| formula | symmetry | case | functional | remark | substitution energy [eV] |
|---|---|---|---|---|---|
| 2H-zinc sulfide | - | zirconium substitutional on zinc, 1 in 18 | SevenNet-l3i5 (machine-learned potential) | - | -0.4 |
| trigonal niobium monosulfide | P3m1, #156 | rhenium substitutional on niobium, 1 in 18 | r2SCAN meta-GGA | - | 3.1 |
| monoclinic B3 Ca4 La1 O10 | Cm, #8 | sulfur substitutional on oxygen (site 2 of 6), 1 in 20 | GGA-PBEsol | - | 3.8 |
| cubic Co1 Mg1 | Fd-3m, #227 | manganese substitutional on cobalt (site 1 of 2), 1 in 12 | GGA-PBEsol | doubtful | -0.2 |
| monoclinic Cd3 Mg3 S4 Te2 | Cm, #8 | zinc substitutional on magnesium (site 1 of 3), 1 in 9 | GGA-PBEsol | - | 1.3 |
| rhombohedral S1 Sb3 Te4 Y8 | R-3m, #166 | tungsten substitutional on antimony, 1 in 6 | HSE06 hybrid DFT | - | 6.0 |
| tetragonal Al2 Hf2 Pt1 | P4/mbm, #127 | gallium substitutional on aluminum, 1 in 16 | OFR2 | doubtful: it includes the strain energy of another functional's geometry | -0.1 |
| Hf2VN3 | P-3m1 | Ti substituting for V, 1 in 4 | PET-OMAD-S (machine-learned potential) | - | -1.6 |
| cubic aluminum antimonide | F-43m, #216 | iron substitutional on aluminum, 1 in 27 | TM | doubtful: it includes the strain energy of another functional's geometry | 2.1 |
| rhombohedral Al5 As5 B2 P2 | R3m, #160 | lead substitutional on aluminum (site 2 of 5), 1 in 15 | PET-OMat-S+D3(BJ) (machine-learned potential) | - | 2.2 |
| In2Ga6Se7S | P3m1 | As substituting for Se (site 3 of 7), 1 in 21 | PET-OMat-S+D3(BJ) (machine-learned potential) | - | 1.3 |
| Nb2AlC MAX phase | P63/mmc | Pd substituting for Al, 1 in 8 | GGA-PBEsol | doubtful | 0.8 |